Simulation summary

compound; symmetry; case; functional; remark; theoretical energy gap [eV]; expt.
TaMo2BC; Pmc2_1; -; hybrid DFT (HSE06); -; 0.00; -
SrNi2Ga2; P4/nmm; -; DFT-PBEsol; -; 0.00; -
(010) YHf5N6 surface; C2/m; d_slab = 4.8 Å; hybrid DFT (HSE06); -; 0.00; -
ScZr2In3; Cmmm; (100) surface, 13.2 Å film; hybrid DFT (HSE06); -; 0.00; -
Zn2Si2Bi3Sb; P1; -; SG4; -; 0.00; -
LaMnRuP2; I-4m2; (100) surface, 4.0 Å film; PBEsol+SOC; -; 0.00; -
CaNb2O6; C2/m; -; HSE12s; -; 5.61; -
La6AgAuO12; C2/m; -; DFT (r2SCAN); -; 1.47; -
(100) Rb3O4F surface; I4/mmm; d_slab = 4.0 Å; DFT-PBEsol; -; 0.00; -
ordered Ga2Se2Te0.5S0.5; Pmm2; -; evGW0@PBEsol; -; 2.96; -
Ta2AlC MAX phase; P63/mmc; (10-10) surface, 5.3 Å film; hybrid DFT (HSE06); -; 0.00; bulk Ta2AlC (211 MAX phase, P63/mmc): band gap 0 eV (a metal, no gap)
AgOF; C2/m; (010) surface, 7.2 Å film; HISS; doubtful: the cell's symmetry or starting geometry may have kept it from a lower structure; 1.29; -
In2Al6As6BiSb; Cm; -; hybrid DFT (HSE06); -; 0.75; -
(001) CoCrP2 surface; P2_1/m; d_slab = 5.8 Å; r²SCAN+SOC; -; 0.00; -
(11-20) CrCdO6I surface; P312; d_slab = 5.1 Å; hybrid DFT (HSE06); not the ground state; 2.40; -
(110) CoPt3 surface; Pmmm; d_slab = 6.6 Å; DFT-PBEsol; -; 0.00; -